Hf6Mo3TlIn2 (Cmmm)
functional: LAK
remark: doubtful: it includes the strain energy of another functional's geometry
energy relative to the composition-weighted average of Hf2MoIn and Hf2MoTl in their P4/mmm forms: 1.773 meV/atom